Calculated properties

* InS in #166, 2D sheet, N = 3 layers: OFR2 orientationally averaged effective hole mass (harmonic average) 7.425 m0
* MgCdZnS$_3$ in #44: TASK orientationally averaged effective hole mass (harmonic average) 0.648 m0
* PbAt$_2$ in #166, 2D sheet, N = 2 layers: rev-vdW-DF2 orientationally averaged effective hole mass (harmonic average) 1.010 m0
* In$_3$GaAl$_3$N$_7$ in #8: DFT (PBEsol) orientationally averaged effective hole mass (harmonic average) 0.867 m0, energy of mixing ΔE$_{mix}$ (reference states: In$_4$Al$_3$N$_7$ and Ga$_4$Al$_3$N$_7$, both in space group Imm2) 16.75 meV/atom
* Ca2Al3GaB4O14 in R3: BEEF-vdW (remark: doubtful) orientationally averaged effective hole mass (harmonic average) 5.854 m0
* Cs$_3$La$_3$TeS$_5$ in #8: DFT (PBEsol) (remark: doubtful) orientationally averaged effective hole mass (harmonic average) 0.817 m0
* Li$_4$Ge$_2$S$_3$O$_3$ in #1: HSE06 hybrid DFT orientationally averaged effective hole mass (harmonic average) 0.760 m0, energy of mixing ΔE$_{mix}$ (reference states: Li$_2$GeO$_3$ and Li$_2$GeS$_3$, both in space group Imm2) 149.4 meV/atom
* BaAu$_2$SnSe$_3$S in #1: DFT (PBEsol) orientationally averaged effective hole mass (harmonic average) 0.440 m0, energy of mixing ΔE$_{mix}$ (reference states: BaAu$_2$SnS$_4$ and BaAu$_2$SnSe$_4$, both in space group I222) 3.312 meV/atom